DFT results

interstitial C at the 31° ($\bar{5}$ $\bar{3}$ 4)/($\bar{3}$ 2 1) asymmetric grain boundary in θ-CuAl$_{2}$ (site ranked 86 of 95 by stability with a machine-learned interatomic potential (1 = most stable), 0.91 solute atoms/nm²) was studied in r2SCAN (remark: not checked against measurements), where its segregation energy from its most stable site in bulk CuAl2 (negative if bound) equals 0.96 eV.